Calculated properties

AlBaPdSi2 [No. 107] by optB88-vdW -> E$_{form}$ -0.45 eV per atom
La$_2$ZnO$_2$ (lanthanum zinc oxide) [No. 139] by mBEEF -> average volume per atom 22.2 A^3/atom